First-principles data

Within RPBE, Ag segregated to the coincidence interface between Mo(001) and TiN(001) (one solute atom per 0.79 nm², matched at 8:9 surface cells, rotated by 45°, TiN strained by -0.7% and -0.7%) (remark: the same calculation in r2SCAN missed its lab check; an idealized interface, with no sites tried inside the TiN) is found to have a Rice-Wang ΔW_sep per solute, solute retained on the cleaved Mo surface (< 0 embrittling) of -0.39 eV.
Cl substituting for Si at the coincidence interface of C54 TiSi2(001) with Si-terminated 3C-SiC(111) (one solute atom per 0.59 nm², matched at 3:7 surface cells, rotated by 10.7°, SiC strained by 1.6% and 1%, with a the shortest axis and c the longest) was studied in GGA-PBEsol (remark: the same calculation in r2SCAN missed its lab check; an idealized interface, with no sites tried inside the SiC), where its free-surface minus interface segregation energy per solute atom (Rice-Wang, negative = embrittling), with the solute on the TiSi2 fracture surface equals -2.08 eV.